PbHf2SnSe2S4 [P21/c]; hybrid DFT (HSE06); computed least direct gap 1.51 eV
CsLuO2 [P63/mmc, hexagonal]; hybrid DFT (HSE06); computed least direct gap 4.43 eV; computed band gap with spin-orbit coupling 4.01 eV
LiAlSiTeSe3 [P1]; hybrid DFT (HSE06); computed least direct gap 3.25 eV; computed band gap with spin-orbit coupling 2.87 eV
HfTiO4 [P2/c], no spin; DFT (r2SCAN); computed least direct gap 3.68 eV
orthorhombic perovskite GdGaO3; hybrid DFT (HSE06); computed least direct gap 5.67 eV
Mg2Ge3O8 [Pmn21, orthorhombic]; hybrid DFT (HSE06); computed least direct gap 5.24 eV; density 4.92 g/cm³; energy above competing phases 26 meV/atom
Mg4Se3Cl2 [Fdd2]; hybrid DFT (HSE06); computed least direct gap 3.85 eV; computed band gap with spin-orbit coupling 3.06 eV
BiMn3(IO3)(SeO3)7 [P1]; hybrid DFT (HSE06); computed least direct gap 2.18 eV; density 4.22 g/cm³; energy above competing phases 37 meV/atom
FrCsS [P4/nmm, tetragonal]; hybrid DFT (HSE06); computed least direct gap 2.58 eV; computed band gap with spin-orbit coupling 2.51 eV
Na4Mg3CdH12 [P-1, triclinic]; hybrid DFT (HSE06); computed least direct gap 3.24 eV; computed band gap with spin-orbit coupling 3.24 eV
Pb3SnO8 [Immm, orthorhombic]; hybrid DFT (HSE06); computed least direct gap 0.58 eV
ordered BeTe0.25S0.75 [Pmn21, orthorhombic]; hybrid DFT (HSE06); computed least direct gap 3.97 eV; density 3.35 g/cm³; energy above competing phases 67 meV/atom
Tl2Ti5O11 [P21/m, monoclinic]; r2SCAN+U+rVV10; computed least direct gap 3.22 eV
Ga2Ti2O7 [C2/c, monoclinic]; hybrid DFT (HSE06); computed least direct gap 5.25 eV; computed band gap with spin-orbit coupling 5.04 eV
PbSnTe2 [P4/m]; hybrid DFT (HSE06); computed least direct gap 0.94 eV
BaLaInSiO6 [F-43m, cubic]; hybrid DFT (HSE06); computed least direct gap 4.55 eV